Al2ScLaO6 [I-42m]; r²SCAN+rVV10; electron effective mass: 1.31 m₀
PbHfSr2O6 [Fm-3m]; r2SCAN (remark: doubtful); electron effective mass: 0.34 m₀